Calculated properties

Gd2Pd6In (space group P-3m1) (+0.75% uniaxial strain along [0001]) was studied in r2SCAN, where its spin polarisation of the electronic states near the Fermi level equals 5.36 %, its largest single-site spin moment (m_max) equals 7.091 Bohr magnetons, its elastic strain energy equals 0.261 meV/atom and its σ (uniaxial, tension positive) equals 0.533 GPa.
Within LDA, Mn2Ni3Au3 (space group #47) (remark: doubtful) is found to have a spin polarisation of the electronic states near the Fermi level of 51.11 %.
Within PBEsol, CeRu2Sb2 (space group #139) is found to have a spin polarisation of the electronic states near the Fermi level of 72.57 % and a largest single-site spin moment (m_max) of 0.653 Bohr magnetons.
Within r2SCAN, Cs2UBr6 (space group Fm-3m) (remark: doubtful) is found to have a spin polarisation of the electronic states near the Fermi level of 100 %.
Eu3MgPt4 (space group #123) was studied in PBEsol, where its spin polarisation of the electronic states near the Fermi level equals 92.45 % and its largest single-site spin moment (m_max) equals 6.652 Bohr magnetons.
Within PBEsol, CeRu2As2 (space group #139) is found to have a spin polarisation of the electronic states near the Fermi level of 46.15 % and a largest single-site spin moment (m_max) of 0.324 Bohr magnetons.
Within PBEsol, Rh3VAs4 (space group #6) is found to have a spin polarisation of the electronic states near the Fermi level of -13.40 %, a G_Hill of 66.98 GPa, a Hill-averaged Young's modulus of 178.0 GPa, a largest single-site spin moment (m_max) of 0.334 Bohr magnetons, a Poisson's ratio (Voigt–Reuss–Hill average) of 0.328 and an aggregate compressional wave velocity V_P of 5.388 km s⁻¹.
YRu3AlSb (space group #187) was studied in HSE06, where its spin polarisation of the electronic states near the Fermi level equals -15.50 % and its largest single-site spin moment (m_max) equals 0.499 Bohr magnetons.
Within WC, MnCo2Ni9 (space group P4/mmm) (at 4 GPa) is found to have a spin polarisation of the electronic states near the Fermi level of -58.99 % and a largest single-site spin moment (m_max) of 3.288 Bohr magnetons.
MoRu4Ge3 (space group #139) was studied in SCAN (remark: doubtful), where its spin polarisation of the electronic states near the Fermi level equals 62.49 %.
CaAu3Ni2 (space group #191) was studied in r2SCAN+rVV10, where its spin polarisation of the electronic states near the Fermi level equals -43.06 % and its largest single-site spin moment (m_max) equals 0.287 Bohr magnetons.
Within r2SCAN, VNi3Se4 (space group #44) is found to have a spin polarisation of the electronic states near the Fermi level of 8.16 % and a largest single-site spin moment (m_max) of 1.612 Bohr magnetons.
RuCl2F6 (space group #148) was studied in r2SCAN+D3(BJ), where its spin polarisation of the electronic states near the Fermi level equals 100 % and its largest single-site spin moment (m_max) equals 1.956 Bohr magnetons.
In3Na2TiO6 (space group #12) was studied in PBEsol (remark: doubtful), where its spin polarisation of the electronic states near the Fermi level equals -25.28 %.
MnCo2Al (space group P4/mmm) was studied in mBEEF, where its spin polarisation of the electronic states near the Fermi level equals 40.21 % and its largest single-site spin moment (m_max) equals 3.205 Bohr magnetons.
Fe3Ge2 (space group #166) (spins parallel) was studied in PBEsol (remark: doubtful), where its spin polarisation of the electronic states near the Fermi level equals -56.06 %.